Simulation summary

compound; space group; case; method; result
Zr2Pt2GaBi; I-42d; (101) surface, ending in half a plane of Pt over ZrBi, from the bulk band edges; r2SCAN; electron affinity 3.24 eV
Y2OS2; P21/c; S on O's site; DD-RSH-CAM; "transition level above valence band (+2/0) 1.02 eV; transition level below conduction band (+2/0) 3.03 eV"